HSE06 predicts that Mg on Si's site next to Mg on Si's site in alpha-quartz SiO2 (P3221) (charge -1, spin 1/2, about C1 symmetry, nucleus: Si with 4 O at 1.56 to 1.64 Å, 3.88 Å from the atom with the most spin) has a Voronoi atomic spin population ρ of 0.002 electrons, a p contribution to the site's PAW-sphere spin magnetisation of 0.001 electrons and a d-orbital spin population in the atom's PAW sphere of 0.001 electrons.

HSE06 predicts that a tin dopant on a hafnium site next to an interstitial copper atom in monoclinic HfO2 (charge +2, spin 1/2, about C1 symmetry, nucleus: Sn with 7 O at 2.03 to 2.37 Å and 1 Cu at 2.53 Å, part of the defect, 2.53 Å from the atom with the most spin) has a Voronoi atomic spin population ρ of -0.003 electrons, a s-projected spin magnetization within the atom's PAW sphere of -0.001 electrons, a p contribution to the site's PAW-sphere spin magnetisation of -0.002 electrons and a d-orbital spin population in the atom's PAW sphere of -0.001 electrons.

HSE06 gives the bismuth–vacancy pair (E center) in diamond-cubic Ge (at the measured lattice, charge -2, spin 1/2, about Cs symmetry, nucleus: Bi with 4 Ge at 2.73 to 3.20 Å, part of the defect, 3.29 Å from the atom with the most spin) (remark: probably depends on the cell's size; sensitive to the k-mesh) a Voronoi atomic spin population ρ of 0.003 electrons, a s-projected spin magnetization within the atom's PAW sphere of -0.001 electrons, a p contribution to the site's PAW-sphere spin magnetisation of -0.007 electrons and a d-orbital spin population in the atom's PAW sphere of 0.005 electrons.

HSE06 predicts that a platinum dopant on a titanium site in rutile O2Ti (charge -1, spin 1/2, about D2h symmetry, nucleus: Ti with 6 O at 1.88 to 1.99 Å, 3.58 Å from the atom with the most spin, mean of 4 alike) has a Voronoi atomic spin population ρ of 0.079 electrons, a p contribution to the site's PAW-sphere spin magnetisation of 0.001 electrons and a d-orbital spin population in the atom's PAW sphere of 0.080 electrons.

r2SCAN on HSE06 geometries gives B on Si's site next to B on Si's site in 3C-SiC (F-43m) (3C polytype, charge -1, spin 1/2, about Cs symmetry, nucleus: Si with 4 C at 1.87 to 1.90 Å, 1.87 Å from the atom with the most spin, mean of 2 alike) a Voronoi atomic spin population ρ of 0.008 electrons.

HSE06 gives a scandium dopant on a tin site in rutile O2Sn (charge +1, spin 1, about C2v symmetry, nucleus: Sn with 6 O at 2.00 to 2.18 Å, 2.18 Å from the atom with the most spin, mean of 2 alike) a Voronoi atomic spin population ρ of -0.006 electrons, a s-projected spin magnetization within the atom's PAW sphere of -0.003 electrons, a p contribution to the site's PAW-sphere spin magnetisation of -0.006 electrons, a d-orbital spin population in the atom's PAW sphere of -0.003 electrons and a f-projected spin magnetization within the atom's PAW sphere of 0.001 electrons.

PBEsol on HSE06 geometries gives a chromium dopant on a silicon site in sinoite (N2OSi2) (charge -2, spin 2, about C1 symmetry, nucleus: Si with 1 O at 1.58 Å and 3 N at 1.74 to 1.75 Å, 2.98 Å from the atom with the most spin) a Voronoi atomic spin population ρ of 0.022 electrons.

DD-PBE0 on HSE06 geometries gives a fluorine dopant on an oxygen site next to a zirconium dopant on an yttrium site in C-type O3Y2 (charge -1, spin 1/2, on the Y site with 6 O at a mean 2.28 Å, about C1 symmetry, nucleus: Zr with 5 O at 2.07 to 2.44 Å, part of the defect, 3.94 Å from the atom with the most spin) a Voronoi atomic spin population ρ of 0.004 electrons.